{"compound": "P21/c monoclinic phase of Hf0.5Zr0.5O2 with Y dopants on 3.12% of cation sites and P co-dopants on 3.12%", "system": "cell and ions relaxed to zero stress, single Hf15Zr15YPO64 SQS cell", "method": "DFT-r2SCAN", "remark": "not checked against measurements", "mean optical permittivity": 4.60}
{"compound": "t-phase Hf0.5Zr0.5O2 (P42/nmc) doped with 6.25% Y (cation-site basis) and 3.12% H (anion-site basis)", "system": "cell and ions relaxed to zero stress, single Hf15Zr15Y2O62H2 SQS cell", "method": "r2SCAN+rVV10", "remark": "not checked against measurements", "mean optical permittivity": 4.91}
{"compound": "Ca-doped tetragonal (P42/nmc) Hf0.75Zr0.25O2 with Ca on 6.25% of cation sites and compensating vacancies on 3.12% of O sites", "system": "cell and ions relaxed to zero stress, single Hf23Zr7Ca2O62 SQS cell", "method": "DFT-PBEsol", "remark": "not checked against measurements; the tetragonal cell is distorted, and is tetragonal only on average", "mean optical permittivity": 5.11}
{"compound": "HfO2 in the tetragonal P42/nmc phase with 9.38% gallium and 9.38% vanadium substitution on the cation sublattice", "system": "cell and ions relaxed to zero stress, single Hf26Ga3V3O64 SQS cell", "method": "DFT-r2SCAN", "remark": "not checked against measurements; the tetragonal cell is distorted, and is tetragonal only on average", "mean optical permittivity": 4.84}
{"compound": "tetragonal (P42/nmc) Hf0.5Zr0.5O2 with uncompensated vacancies on 3.12% of the O sites", "system": "clamped to the polar phase's (001) plane at -2% biaxial strain, in its own lowest orientation, one quasi-random Hf16Zr16O62 cell", "method": "DFT-r2SCAN", "remark": "not checked against measurements", "mean optical permittivity": 5.32}
{"compound": "monoclinic P21/c ZrO2 with 3.12% anion-site C doping and 3.12% of O sites vacant for charge compensation", "system": "no external stress, supercell composition Zr32C2O60", "method": "DFT-HSE06", "remark": "not checked against measurements", "mean optical permittivity": 4.73}
{"compound": "P21/c monoclinic phase of ZrO2 with Ba dopants on 3.12% of cation sites and Mo co-dopants on 3.12%", "system": "cell and ions relaxed to zero stress, single Zr30BaMoO64 SQS cell", "method": "r2SCAN+rVV10", "remark": "not checked against measurements", "mean optical permittivity": 5.04}
{"compound": "monoclinic (P21/c) HfO2 with La on 3.12% of the cation sites and H on 1.56% of the anion sites", "system": "stress-free, one quasi-random Hf31LaO63H cell", "method": "DFT-HSE06", "remark": "not checked against measurements", "mean optical permittivity": 4.27}
{"compound": "P21/c monoclinic phase of HfO2 with Ca dopants on 3.12% of cation sites and W co-dopants on 3.12%", "system": "cell and ions relaxed to zero stress, single Hf30CaWO64 SQS cell", "method": "DFT-PBEsol", "remark": "not checked against measurements", "mean optical permittivity": 5.02}
{"compound": "P21/c monoclinic phase of HfO2 with Y dopants on 12.5% of cation sites and Mo co-dopants on 6.25%", "system": "cell and ions relaxed to zero stress, single Hf26Y4Mo2O64 SQS cell", "method": "DFT (LDA)", "remark": "not checked against measurements", "mean optical permittivity": 5.25}
{"compound": "Ce-doped tetragonal HfO2 (P42/nmc) with 12.5% of the cation sites substituted", "system": "epitaxially strained to the (001) plane of the polar phase at -2% biaxial strain, in its own lowest-energy orientation, single Hf28Ce4O64 SQS", "method": "r2SCAN+rVV10", "remark": "not checked against measurements; the tetragonal cell is distorted, and is tetragonal only on average; the cell is held, and may deform if free", "mean optical permittivity": 5.01}
{"compound": "Sr/Ta co-substituted Pca2₁ Hf0.5Zr0.5O2 (Sr on 3.12% of cation sites, Ta on 6.25% of cation sites)", "system": "cell and ions relaxed to zero stress, single Zr15Hf14Ta2SrO64 SQS cell", "method": "DFT-r2SCAN", "remark": "not checked against measurements", "mean optical permittivity": 4.90}
{"compound": "P21/c monoclinic phase of Hf0.5Zr0.5O2 with Ba dopants on 6.25% of cation sites and Nb co-dopants on 12.5%", "system": "cell and ions relaxed to zero stress, single Hf13Zr13Nb4Ba2O64 SQS cell", "method": "DFT-PBEsol", "remark": "not checked against measurements", "mean optical permittivity": 5.34}
{"compound": "Pca2_1 ZrO2 with 12.5 cat.% Al clustered on adjacent cation sites and compensating V_O on 3.12% of O sites", "system": "no external stress, supercell composition Zr28Al4O62", "method": "DFT-r2SCAN", "remark": "not checked against measurements", "mean optical permittivity": 4.79}
{"compound": "ZrO2 in the tetragonal P42/nmc phase with 3.12% silicon and 3.12% titanium substitution on the cation sublattice", "system": "cell and ions relaxed to zero stress, single Zr30SiTiO64 SQS cell", "method": "r2SCAN+rVV10", "remark": "not checked against measurements", "mean optical permittivity": 5.07}
{"compound": "P21/c monoclinic phase of HfO2 with Al dopants on 6.25% of cation sites and W co-dopants on 3.12%", "system": "cell and ions relaxed to zero stress, single Hf29Al2WO64 SQS cell", "method": "DFT (LDA)", "remark": "not checked against measurements", "mean optical permittivity": 5.01}
{"compound": "polar orthorhombic ZrO2 containing Ce on 12.5% of the cation sites in a planar arrangement, adjacent cation planes normal to the a axis being filled in turn", "system": "no external stress, supercell composition Zr28Ce4O64", "method": "DFT (LDA)", "remark": "not checked against measurements", "mean optical permittivity": 5.81}
{"compound": "HfO2 in the tetragonal P42/nmc phase with 6.25% scandium and 3.12% molybdenum substitution on the cation sublattice", "system": "cell and ions relaxed to zero stress, single Hf29Sc2MoO64 SQS cell", "method": "DFT-PBEsol", "remark": "not checked against measurements", "mean optical permittivity": 5.27}
{"compound": "Hf0.5Zr0.5O2 in the tetragonal P42/nmc phase with 6.25% gallium and 6.25% phosphorus substitution on the cation sublattice", "system": "cell and ions relaxed to zero stress, single Hf14Zr14Ga2P2O64 SQS cell", "method": "DFT-PBEsol", "remark": "not checked against measurements; the tetragonal cell is distorted, and is tetragonal only on average", "mean optical permittivity": 5.12}
{"compound": "P21/c monoclinic phase of Hf0.5Zr0.5O2 with Ga dopants on 9.38% of cation sites and P co-dopants on 9.38%", "system": "cell and ions relaxed to zero stress, single Hf13Zr13Ga3P3O64 SQS cell", "method": "DFT (LDA)", "remark": "not checked against measurements", "mean optical permittivity": 4.83}
{"compound": "Si-doped tetragonal Hf0.25Zr0.75O2 (P42/nmc) with 3.12% of the cation sites substituted", "system": "cell and ions relaxed to zero stress, single Zr24Hf7SiO64 SQS cell", "method": "DFT (LDA)", "remark": "not checked against measurements", "mean optical permittivity": 5.46}
{"compound": "ZrO2 (polar orthorhombic, No. 29) doped with Y on 3.12% of cation sites and H on 1.56% of anion sites", "system": "cell and ions relaxed to zero stress, single Zr31YO63H SQS cell", "method": "DFT-HSE06", "remark": "not checked against measurements", "mean optical permittivity": 4.67}
{"compound": "polar Pca2₁ phase of Hf0.5Zr0.5O2 with 6.25 cat.% Na and compensating vacancies on 4.69% of O sites", "system": "cell and ions relaxed to zero stress, single Hf15Zr15Na2O61 SQS cell", "method": "r2SCAN+rVV10", "remark": "not checked against measurements", "mean optical permittivity": 4.70}
{"compound": "Ba/Nb co-substituted Pca2₁ HfO2 (Ba on 6.25% of cation sites, Nb on 12.5% of cation sites)", "system": "cell and ions relaxed to zero stress, single Hf26Nb4Ba2O64 SQS cell", "method": "DFT-r2SCAN", "remark": "not checked against measurements", "mean optical permittivity": 4.94}
{"compound": "Mg/Nb co-substituted Pca2₁ Hf0.5Zr0.5O2 (Mg on 6.25% of cation sites, Nb on 12.5% of cation sites)", "system": "cell and ions relaxed to zero stress, single Hf13Zr13Nb4Mg2O64 SQS cell", "method": "DFT-r2SCAN", "remark": "not checked against measurements", "mean optical permittivity": 4.99}
{"compound": "La/Mo co-substituted Pca2₁ ZrO2 (La on 12.5% of cation sites, Mo on 6.25% of cation sites)", "system": "cell and ions relaxed to zero stress, single Zr26La4Mo2O64 SQS cell", "method": "r2SCAN+rVV10", "remark": "not checked against measurements", "mean optical permittivity": 5.13}
{"compound": "polar Pca2₁ phase of Hf0.25Zr0.75O2 with 6.25 cat.% Gd and compensating vacancies on 1.56% of O sites", "system": "cell and ions relaxed to zero stress, single Zr23Hf7Gd2O63 SQS cell", "method": "r2SCAN+rVV10", "remark": "not checked against measurements", "mean optical permittivity": 4.92}
{"compound": "HfO2 in the tetragonal P42/nmc phase with 6.25% yttrium and 6.25% vanadium substitution on the cation sublattice", "system": "cell and ions relaxed to zero stress, single Hf28Y2V2O64 SQS cell", "method": "DFT (LDA)", "remark": "not checked against measurements; the tetragonal cell is distorted, and is tetragonal only on average", "mean optical permittivity": 5.32}
{"compound": "polar orthorhombic (Pca21) ZrO2 with Sc on 6.25% of the cation sites and Cl on 3.12% of the anion sites", "system": "stress-free, one quasi-random Zr30Sc2O62Cl2 cell", "method": "DFT-PBEsol", "remark": "not checked against measurements", "mean optical permittivity": 5.55}
{"compound": "polar orthorhombic (Pca21) ZrO2 with Ho on 12.5% of the cation sites and compensating vacancies on 3.12% of the O sites", "system": "stress-free, one quasi-random Zr28Ho4O62 cell", "method": "DFT-HSE06", "remark": "not checked against measurements; a more distorted form of the stress-free polar phase is lower", "mean optical permittivity": 4.52}
{"compound": "Ba/Ta co-substituted Pca2₁ HfO2 (Ba on 6.25% of cation sites, Ta on 12.5% of cation sites)", "system": "cell and ions relaxed to zero stress, single Hf26Ta4Ba2O64 SQS cell", "method": "DFT (LDA)", "remark": "not checked against measurements", "mean optical permittivity": 5.32}
{"compound": "P21/c monoclinic phase of ZrO2 with Al dopants on 3.12% of cation sites and V co-dopants on 3.12%", "system": "cell and ions relaxed to zero stress, single Zr30AlVO64 SQS cell", "method": "DFT (LDA)", "remark": "not checked against measurements", "mean optical permittivity": 5.40}